compound  system  theory  remark  absolute IR intensity A per cell (E-field perpendicular to the surface) [km/mol]
α-cristobalite SiO2(101) with 4.9 single silanols per nm²  band of the O-H stretch of hydrogen-bonded OH bonded to Si (one mode per cell) at the reacting site after the step O-Mo(NMe2)3* → O-MoH(NMe2)2* + MeN=CH2 (earlier: Mo(NMe2)4 binds at O-H and loses NMe2 as HNMe2), 1.6 nm² cell  GGA-PBEsol  not checked against measurements; the product may have lower forms  280
otherwise hydrogen-terminated Si(110) surface  band of the scissor of BH2 bonded to Ge (one mode per cell) at the reacting site after the step BH3(g) → BH2* + H* (at two bonded surface atoms (bare Ge and bare Ge)), cell covering 1.3 square nanometres  r2SCAN+rVV10  not checked against measurements; the product may have lower forms  15
amorphous InGaZnO4 with 6.9 OH per nm²  band of the bend of OH bonded to Ga and In (the highest in wavenumber of 4 such; one mode per cell) at the reacting site after the step O-H* + WF6 → O-WF5* + HF, 1.2 nm² cell  r2SCAN+rVV10  not checked against measurements; one small patch, and a learned potential made the glass; the product may have lower forms  5.3
β-Si3N4(0001) with 6.0 NH2 and 6.0 NH per nm²  band of the bend of NH bonded to two Si (mixed with the rock of NH2 bonded to Si; the lower in wavenumber of 2 such; one mode per cell) at the reacting site before the step N-MoF5* + NH3 → N-MoF4(NH2)* + HF (earlier: MoF6 binds at N-H and loses F as HF; one surface proton had also moved), 1.5 nm² cell  rev-vdW-DF2  not checked against measurements  0.1